Simulation summary

| crystal | case | theory | remark | result |
|---|---|---|---|---|
| gaseous NiMe2(tmeda) | name: dimethyl(tetramethylethylenediamine)nickel | PBE0-D3(BJ)//ωB97X-D3(BJ) | not checked against measurements | vertical IE 5.62 eV; ionization energy (adiabatic) 5.56 eV; adiabatic electron affinity (AEA) with the anion as a loose complex of fragments 0.13 eV; E(neutral) − E(anion) at the optimised anion geometry (weakly bound fragments) 1.71 eV |
| gaseous BMe3(NMe3) | name: trimethyl(trimethylamine)boron | CCSD(T)//ωB97X-D3(BJ) | not checked against measurements | vertical IE 9.49 eV; ionization energy (adiabatic) 8.21 eV |
| gaseous Co(NH2)(cod) | name: amido(1,5-cyclooctadiene)cobalt | r2SCAN-D4//ωB97X-D3(BJ) | not checked against measurements | vertical IE 6.71 eV; ionization energy (adiabatic) 6.13 eV; adiabatic EA 0.72 eV; first VDE of the corresponding monoanion 0.70 eV |
| gaseous BMe3(OMe2) | name: (dimethyl ether)trimethylboron | PBE0-D3(BJ)//ωB97X-D3(BJ) | not checked against measurements | vertical IE 9.44 eV; ionization energy (adiabatic) 8.16 eV |
| gaseous Ru(CO)4(py) | name: tetracarbonyl(pyridine)ruthenium | B2GP-PLYP-D3(BJ)//ωB97X-D3(BJ) | not checked against measurements | vertical IE 7.70 eV; ionization energy (adiabatic) 6.77 eV; electron affinity at the fixed neutral geometry 0.39 eV; adiabatic electron affinity (AEA) with the anion as a loose complex of fragments 1.17 eV; E(neutral) − E(anion) at the optimised anion geometry (weakly bound fragments) 2.77 eV |
| gaseous GaBr3(SMe2) | name: tribromo(dimethyl sulfide)gallium | CCSD(T)//ωB97X-D3(BJ) | not checked against measurements | vertical IE 10.07 eV; ionization energy (adiabatic) 9.42 eV; adiabatic electron affinity (AEA) with the anion as a loose complex of fragments 1.16 eV; E(neutral) − E(anion) at the optimised anion geometry (weakly bound fragments) 3.36 eV |
| gaseous SeH(NEt2) | name: (diethylamido)hydridoselenium | PBE0-D3(BJ)//ωB97X-D3(BJ) | not checked against measurements | vertical IE 8.62 eV; adiabatic electron affinity (AEA) with the anion as a loose complex of fragments 0.62 eV; E(neutral) − E(anion) at the optimised anion geometry (weakly bound fragments) 2.53 eV |
| gaseous Cu(thd)2 | name: bis(2,2,6,6-tetramethyl-3,5-heptanedionato)copper | B2GP-PLYP-D3(BJ)//ωB97X-D3(BJ) | not checked against measurements | vertical IE 8.11 eV; electron affinity at the fixed neutral geometry 1.05 eV; adiabatic EA 1.84 eV; first VDE of the corresponding monoanion 3.09 eV |
| gaseous Se(NEt2)(OH) | name: (diethylamido)(hydroxo)selenium | PBE0-D3(BJ)//ωB97X-D3(BJ) | not checked against measurements | vertical IE 8.31 eV; adiabatic EA 0.34 eV; first VDE of the corresponding monoanion 2.00 eV |
| gaseous WCl5(py) | name: pentachloro(pyridine)tungsten | PBE0-D3(BJ)//ωB97X-D3(BJ) | not checked against measurements | vertical IE 7.92 eV; ionization energy (adiabatic) 7.75 eV; electron affinity at the fixed neutral geometry 2.78 eV; adiabatic EA 3.08 eV; first VDE of the corresponding monoanion 3.28 eV |
| gaseous Fe(CO)3(PF3) | name: tricarbonyl(trifluorophosphine)iron | r2SCAN-D4//ωB97X-D3(BJ) | not checked against measurements; a ground state's spin is unsure | vertical IE 8.55 eV; ionization energy (adiabatic) 7.73 eV; adiabatic EA 2.72 eV |
| gaseous Ge(iPr)Cl3 | name: trichloro(isopropyl)germane | CCSD(T)//ωB97X-D3(BJ) | not checked against measurements | vertical IE 10.79 eV; ionization energy (adiabatic) 9.90 eV; adiabatic EA 1.13 eV; first VDE of the corresponding monoanion 2.96 eV |